Task: estimate the r²SCAN result for Ni substituting for Ir at the Σ3 (112)[1-10] symmetric tilt grain boundary in CsCl-type IrAl (one solute atom per 0.88 nm²) (remark: not checked against measurements).
Answer: energy of the solute at its most stable segregation site minus that on a substitutional site in bulk IrAl -0.32 eV

Q: What does r²SCAN give for metastable IrAl(110)/O-terminated α-quartz SiO2(0001) coincidence interface with Cu substituting for Ir (most open Ir site, solute density 1/1.27 nm⁻², coincidence cell 10:6, twist 0°, ε(SiO2) = 1.4%, -0.6%) (remark: not checked against measurements; an idealized interface, with no sites tried inside the SiO2; the partner has distorted; the clean interface may be only metastable; the host has moments that may be an artifact)?
A: The energy of the segregated solute minus that of the solute on a substitutional site in bulk IrAl is -2.21 eV.